H6IrLa in R-3m, -2.4% (11-20) biaxial strain; GGA-PBEsol; energy relative to the unstrained cell 5.303 meV/atom; mean in-plane stress, positive in tension -4.079 GPa
Al4FeRu3 in P4/mmm, constrained to the FeNi3Al4 lattice; SCAN; density of states within about 0.2 eV of the Fermi level 0.665 states/eV per atom; spin polarisation near the Fermi level -18.52 %; largest spin moment on one atom 0.850 μB